At the r2SCAN on HSE06 geometries level, a complex of an O vacancy and Si on the Hf site in HfSiO4 (hafnium orthosilicate) [I4_1/amd] (charge +1, spin 1/2, about Cs symmetry, nucleus: Hf with 8 O at 2.10 to 2.28 Å, 3.65 Å from the atom with the most spin) (remark: this charge is never the stable one; the isotropic part lacks core polarization) shows an isotropic component of the ¹⁷⁷Hf hyperfine tensor of 30.3 MHz and a dipolar ¹⁷⁷Hf hyperfine coupling constant T (A∥ = a_iso + 2T) of 2.20 MHz.
According to r2SCAN on HSE06 geometries, a complex of a N dopant on an O site and a N dopant on an O site in o-hafnia [Pca2_1] (charge -1, spin 1/2, on the O site with 3 Hf at a mean 2.10 Å and the O site with 4 Hf at a mean 2.18 Å, about C1 symmetry, nucleus: Hf with 2 N at 2.10 to 2.15 Å and 5 O at 2.12 to 2.21 Å, 2.1 Å from the atom with the most spin) (remark: this charge is never the stable one; the electron may be partly the host's own; the isotropic part lacks core polarization) has an isotropic component of the ¹⁷⁷Hf hyperfine tensor of -32.3 MHz and a dipolar ¹⁷⁷Hf hyperfine coupling constant T (A∥ = a_iso + 2T) of -0.44 MHz.
According to hybrid DFT (HSE06), a complex of a Ta dopant on a Hf site and a Si dopant on a Hf site in HfZrO4 (HZO) [Pc] (polar orthorhombic phase, Hf and Zr in alternate (001) planes, charge 0, spin 1/2, about C1 symmetry, nucleus: Hf with 7 O at 2.03 to 2.29 Å, 3.74 Å from the atom with the most spin) (remark: hardly checked against measurements for such a metal; this charge is never the stable one; the isotropic part lacks core polarization) has an isotropic component of the ¹⁷⁷Hf hyperfine tensor of 1.88 MHz and a dipolar ¹⁷⁷Hf hyperfine coupling constant T (A∥ = a_iso + 2T) of 0.39 MHz.